compound  space group  case  method  result
Tc5V5O24  #5  -  HSE06  calculated minimum direct band gap 1.58 eV; crystal density 3.39 g/cc; energy relative to competing phases 19 meV/atom
Ta3SiBi2  #1  nonmagnetic calculation  r²SCAN+rVV10  heat of formation -0.2 eV/atom
ordered Mg0.5Zn0.5S  #122  -  r²SCAN  magnetization M 0.0 μ_B/atom
MnCrBO4  Pnma  -  HSE06  calculated E_gap 3.1 eV